First-principles data

We ran PBEsol on r2SCAN+rVV10 geometries on perovskite SrTiO3:Ca,Zr (2 Ca_Sr + 2 Zr_Ti per 8 f.u.) (one quasi-random cell, stress-free, space group P1, pseudocubic axes a ≤ b ≤ c) (remark: not checked against measurements) and found that its mean Born effective charge Z*_aa of Ti is 6.50 e, its ⟨Z*_bb⟩ of Ti is 6.51 e, its average Born effective charge of Ti along the c axis is 5.90 e, its mean Born effective charge Z*_aa of Zr is 6.49 e, its ⟨Z*_bb⟩ of Zr is 6.48 e and its average Born effective charge of Zr along the c axis is 5.95 e.